Calculated properties

HfZrCSi in P4/mmm, No. 123 was studied in optB86b-vdW, where its density of electronic states g(E) within roughly 0.2 eV on either side of the Fermi level equals 0.186 states/eV per atom and its mean Fermi speed equals 4.237 10⁵ m/s.

Within r2SCAN, the (10-10) intermetallic Sc2RhGa3 surface in P63/mmc, No. 194 (film thickness 4.5 Å) is found to have a density of electronic states g(E) within roughly 0.2 eV on either side of the Fermi level of 0.718 states/eV per atom.

Within PBEsol, the (100) surface of Zn2In3 in P4/mbm (7.2 Å film) is found to have a density of electronic states g(E) within roughly 0.2 eV on either side of the Fermi level of 0.357 states/eV per atom.

A (11-20)-oriented surface of InGaTe (indium gallium telluride) in P3m1, No. 156 (film thickness 10.4 Å) was studied in PBEsol, where its density of electronic states g(E) within roughly 0.2 eV on either side of the Fermi level equals 0.355 states/eV per atom.